Compound & Case & Functional & Remark & Result \\
\hline
amorphous Ga-Zn mixed oxide with a molar Ga-to-Zn ratio of 1:5 & O atom (bonded to 4 Zn; 3.85 Å from the defect) at interstitial H (charge -1; as H on metal; nearest metals Zn at 1.6 Å, Zn at 1.7 Å, Zn at 2.7 Å, Zn at 2.9 Å and Zn at 3.0 Å) & r²SCAN & not checked against measurements; a learned potential made the glass; usually not the lowest form at this charge; includes a lasting rearrangement of the glass; without the cell's charged background, about 0.2 eV higher per unit of positive charge; with the core hole its sign may differ & O 1s binding energy shift in the initial-state approximation, relative to the O mean in the pristine film -0.47 eV; change in the atom's initial-state O 1s binding energy on introducing the defect -0.17 eV \\
amorphous InGaZnO_x (In/Ga/Zn molar ratio 3/1/1) & O atom (bonded to 3 In and 1 Zn; 3.72 Å from the defect) at interstitial H (charge +1; as a hydroxyl; nearest metals In at 2.4 Å, Zn at 2.6 Å, In at 2.6 Å, In at 2.9 Å and Ga at 3.0 Å) & r²SCAN & not checked against measurements; a learned potential made the glass; without the cell's charged background, about 0.2 eV higher per unit of positive charge; with the core hole its sign may differ & O 1s binding energy shift in the initial-state approximation, relative to the O mean in the pristine film -0.02 eV; change in the atom's initial-state O 1s binding energy on introducing the defect 0.21 eV \\
amorphous In-Ga-Zn oxide (In:Ga:Zn = 3:2:1) & O atom (neighbours Zn at 2.00 Å (which has 4 O), In at 2.08 Å (5 O), In at 2.23 Å (6 O), In at 2.27 Å (6 O)), defect-free, quenched sample 7 & r²SCAN & not checked against measurements; a learned potential made the glass & O 1s binding energy shift in the initial-state approximation, relative to the O mean in the pristine film 0.34 eV \\
amorphous In-Ga mixed oxide with a molar In-to-Ga ratio of 1:1 & O atom (bonded to 2 In and 2 Ga; to 1 In and 2 Ga without the defect; 2.81 Å from the defect) at an O vacancy (charge +2; the missing O was bonded to 1 In and 2 Ga; nearest metals Ga at 1.8 Å, Ga at 2.3 Å, In at 2.5 Å, In at 3.1 Å and In at 3.4 Å) & r²SCAN & not checked against measurements; a learned potential made the glass; without the cell's charged background, about 0.2 eV higher per unit of positive charge; with the core hole its sign may differ & O 1s binding energy shift in the initial-state approximation, relative to the O mean in the pristine film 0.33 eV; change in the atom's initial-state O 1s binding energy on introducing the defect 0.02 eV \\
amorphous Ga-Zn oxide (Ga:Zn = 1:1) & O atom (bonded to 1 Ga and 2 Zn; 3.14 Å from the defect) at an O vacancy holding two H (charge +2; as one H on metal and a hydroxyl; the missing O was bonded to 1 Ga and 2 Zn; nearest metals Ga at 1.7 Å, Zn at 2.1 Å, Zn at 2.1 Å, Zn at 2.9 Å and Zn at 3.8 Å) & r²SCAN & not checked against measurements; a learned potential made the glass; without the cell's charged background, about 0.2 eV higher per unit of positive charge; with the core hole its sign may differ & O 1s binding energy shift in the initial-state approximation, relative to the O mean in the pristine film -0.37 eV; change in the atom's initial-state O 1s binding energy on introducing the defect 0.38 eV \\
amorphous In-Ga mixed oxide with a molar In-to-Ga ratio of 2:1 & O atom (neighbours In at 2.06 Å (which has 5 O), In at 2.15 Å (6 O), In at 2.20 Å (6 O), In at 2.36 Å (6 O)), melt-quench model no. 3, without defects & r²SCAN & not checked against measurements; a learned potential made the glass & O 1s binding energy shift in the initial-state approximation, relative to the O mean in the pristine film 0.34 eV \\
amorphous In-Zn mixed oxide with a molar In-to-Zn ratio of 1:2 & O atom (bonded to 4 Zn; 3.75 Å from the defect) at an O vacancy holding one H (charge -1; as H on metal; the missing O was bonded to 4 Zn; nearest metals Zn at 1.7 Å, Zn at 1.8 Å, Zn at 2.3 Å, Zn at 3.2 Å and Zn at 3.4 Å) & r²SCAN & not checked against measurements; a learned potential made the glass; it may ionize in a larger cell; metals trap two of the electrons, and in HSE06 such forms are almost never as stable as charge +1; includes a lasting rearrangement of the glass; without the cell's charged background, about 0.2 eV higher per unit of positive charge; with the core hole its sign may differ & O 1s binding energy shift in the initial-state approximation, relative to the O mean in the pristine film 0.05 eV; change in the atom's initial-state O 1s binding energy on introducing the defect -0.07 eV \\
amorphous In-Ga oxide (In:Ga = 1:5) & O atom (bonded to 2 In and 2 Ga; 3.21 Å from the defect) at an O vacancy (charge 0; the missing O was bonded to 1 In and 2 Ga; nearest metals Ga at 1.5 Å, In at 1.8 Å, Ga at 2.3 Å, Ga at 3.2 Å and Ga at 3.4 Å) & r²SCAN & not checked against measurements; a learned potential made the glass; with the core hole its sign may differ & O 1s binding energy shift in the initial-state approximation, relative to the O mean in the pristine film 0.18 eV; change in the atom's initial-state O 1s binding energy on introducing the defect -0.25 eV \\
amorphous Ga-Zn mixed oxide with a molar Ga-to-Zn ratio of 5:1 & O atom (bonded to 3 Ga; 3.03 Å from the defect) at interstitial H (charge -1; as a hydroxyl; nearest metals Ga at 2.3 Å, Ga at 2.4 Å, Ga at 2.6 Å, Zn at 2.7 Å and Ga at 3.1 Å) & r²SCAN & not checked against measurements; a learned potential made the glass; metals trap two of the electrons; without the cell's charged background, about 0.2 eV higher per unit of positive charge; with the core hole its sign may differ & O 1s binding energy shift in the initial-state approximation, relative to the O mean in the pristine film -0.57 eV; change in the atom's initial-state O 1s binding energy on introducing the defect -0.13 eV \\
amorphous In-Ga mixed oxide with a molar In-to-Ga ratio of 1:2 & O atom (bonded to 2 In and 2 Ga; 2.74 Å from the defect) at interstitial H (charge -1; as H on metal; nearest metals In at 1.8 Å, Ga at 2.3 Å, Ga at 2.5 Å, In at 3.0 Å and In at 3.1 Å) & r²SCAN & not checked against measurements; a learned potential made the glass; usually not the lowest form at this charge; without the cell's charged background, about 0.2 eV higher per unit of positive charge; with the core hole its sign may differ & O 1s binding energy shift in the initial-state approximation, relative to the O mean in the pristine film 0.27 eV; change in the atom's initial-state O 1s binding energy on introducing the defect -0.06 eV \\
amorphous Ga-Zn mixed oxide with a molar Ga-to-Zn ratio of 2:1 & O atom (bonded to 3 Ga; 2.71 Å from the defect) at an O vacancy (charge 0; the missing O was bonded to 2 Ga and 1 Zn; nearest metals Ga at 1.4 Å, Ga at 1.7 Å, Zn at 2.3 Å, Ga at 3.1 Å and Ga at 3.1 Å) & r²SCAN & not checked against measurements; a learned potential made the glass; with the core hole its sign may differ & O 1s binding energy shift in the initial-state approximation, relative to the O mean in the pristine film 0.27 eV; change in the atom's initial-state O 1s binding energy on introducing the defect -0.09 eV \\
amorphous InGaZnO_x (In/Ga/Zn molar ratio 1/1/2) & O atom (bonded to 1 In, 1 Ga and 1 Zn; 3.52 Å from the defect) at an O vacancy (charge +2; the missing O was bonded to 4 Zn; nearest metals Zn at 2.2 Å, Zn at 2.5 Å, Zn at 2.6 Å, Ga at 3.3 Å and Ga at 3.6 Å) & r²SCAN & not checked against measurements; a learned potential made the glass; without the cell's charged background, about 0.2 eV higher per unit of positive charge; with the core hole its sign may differ & O 1s binding energy shift in the initial-state approximation, relative to the O mean in the pristine film 0.00 eV; change in the atom's initial-state O 1s binding energy on introducing the defect 0.17 eV \\
low-density amorphous structure of InGaZnO₄ at 5.24 grams per cubic centimetre & O atom (bonded to 1 In, 1 Ga and 1 Zn; 2.60 Å from the defect) at an O vacancy with one H 2.4 Å away (charge -1; as H on metal; the missing O was bonded to 1 Ga and 2 Zn; the metals nearest to the vacant site are Zn at 1.5 Å, Ga at 1.6 Å, Zn at 1.6 Å, Zn at 3.5 Å and Ga at 3.6 Å) & r²SCAN & not checked against measurements; a learned potential made the glass; metals trap two of the electrons, and in HSE06 such forms are almost never as stable as charge +1; without the cell's charged background, about 0.2 eV higher per unit of positive charge; with the core hole its sign may differ & O 1s binding energy shift in the initial-state approximation, relative to the O mean in the pristine film -0.23 eV; change in the atom's initial-state O 1s binding energy on introducing the defect -0.14 eV \\
amorphous InGaZnO_x (In/Ga/Zn molar ratio 1/1/4) & O atom (bonded to 1 Ga and 3 Zn; 3.31 Å from the defect) at an O vacancy with one H 3.8 Å away (charge -1; as H on metal; the missing O was bonded to 1 In, 1 Ga and 2 Zn; the metals nearest to the vacant site are Zn at 1.6 Å, In at 1.6 Å, Zn at 2.1 Å, Zn at 2.4 Å and Ga at 2.9 Å) & r²SCAN & not checked against measurements; a learned potential made the glass; it may ionize in a larger cell; metals trap two of the electrons, and in HSE06 such forms are almost never as stable as charge +1; without the cell's charged background, about 0.2 eV higher per unit of positive charge; with the core hole its sign may differ & O 1s binding energy shift in the initial-state approximation, relative to the O mean in the pristine film 0.60 eV; change in the atom's initial-state O 1s binding energy on introducing the defect 0.12 eV \\
amorphous In-Ga-Zn oxide (In:Ga:Zn = 1:4:1) & O atom (bonded to 2 Ga and 2 Zn; 3.05 Å from the defect) at an O vacancy (charge 0; the missing O was bonded to 1 In, 1 Ga and 2 Zn; nearest metals Zn at 1.7 Å, In at 1.7 Å, Zn at 1.8 Å, Ga at 2.4 Å and Ga at 3.6 Å) & r²SCAN & not checked against measurements; a learned potential made the glass; with the core hole its sign may differ & O 1s binding energy shift in the initial-state approximation, relative to the O mean in the pristine film 0.34 eV; change in the atom's initial-state O 1s binding energy on introducing the defect -0.09 eV \\